Simulation summary

orthorhombic HfO2 in Pca2_1, no. 29, Mg_Hf defect by hybrid DFT (HSE06) (remark: shallow levels aren't counted) -> minimum stable charge -2 e
monoclinic MgP4(010) surface in P2_1/c, no. 14, P-terminated, with P beneath by DFT (r2SCAN) -> surface energy 0.9 J/m²
rhombohedral ScIn(BO3)2(10-14) surface in R-3, no. 148, terminated by half a plane of O, with half a plane of O and ScInB2O2 beneath by DFT (r2SCAN) -> surface energy 0.9 J/m²
monoclinic HfVS4 in C2/m, no. 12 by r2SCAN+rVV10 -> distance between the nearest vanadium and sulfur atoms 2.40 angstrom, distance between the nearest hafnium and sulfur atoms 2.51 angstrom
monoclinic PbTiO3 in C2/c, no. 15, Ti_i defect by DD-RSH-CAM (remark: further charges may be stable) -> (4+/3+) thermodynamic transition level above the valence band edge 2.21 eV, (4+/3+) thermodynamic transition level below the conduction band edge 2.54 eV, (3+/2+) thermodynamic transition level above the valence band edge 3.51 eV, (3+/2+) thermodynamic transition level below the conduction band edge 1.23 eV, (2+/0) thermodynamic transition level above the valence band edge 3.83 eV, (2+/0) thermodynamic transition level below the conduction band edge 0.92 eV
CoF2 in P42/mnm, (101) surface, ending in F over Co, from the bulk band edges by hybrid DFT (HSE06) -> electron affinity χ 2.7 eV
CaBi2O4 in C2/c, Sn on Bi's site, site 8f at 0.08 0.26 0.99 by r2SCAN with HSE06 band edges -> (0/1-) thermodynamic transition level above the valence band edge 1.81 eV, (0/1-) thermodynamic transition level below the conduction band edge 1.86 eV
orthorhombic BaGeOF4 in Pbcm, no. 57, Sb_Ge defect by r2SCAN with HSE06 band edges -> E_ZPL (hole capture, initial charge -1) 3.82 eV, reorganisation energy λ for hole capture by a centre of charge -1 1.77 eV, mean phonon energy of the q → q + 1 hole-capture transition with q = -1 53 meV, lower bound to the Huang-Rhys S factor for hole capture at a centre in charge state -1 33.0, crossing-point barrier for nonradiative multiphonon hole capture by the center in charge state -1 0.60 eV, free-to-bound emission peak (radiative hole capture, initial q = -1) 2.06 eV